First-principles data

With vdW-DF3-opt1, we obtain for orthorhombic AuRhF4 [Cmmm] a formation energy of -1.07 eV per atom.
Calculations on RbNa2Bi [Fm-3m] with HSE06 yield a formation energy of -0.43 eV per atom.
Calculations on Rb2PdClF2Br [Amm2] with PBEsol yield a formation energy of -1.75 eV per atom.
With optB86b-vdW, we obtain for Mg3Al2Se6 [R3] (remark: doubtful: it includes the strain energy of another functional's geometry) a formation energy of -1.06 eV per atom.
With SG4, we obtain for CdHg2MgTe4 [I-4] a formation energy of -0.32 eV per atom.
Calculations on tetragonal InSn2 [I4/mmm] with optB86b-vdW (remark: doubtful: it includes the strain energy of another functional's geometry) yield a formation energy of 0.00 eV per atom.
Calculations on In4GaAs3Sb2 [R3m] with r²SCAN+rVV10 yield a formation energy of -0.24 eV per atom.
With PBEsol, we obtain for Ni6Ga4AlSn [I4/mmm] a formation energy of -0.39 eV per atom.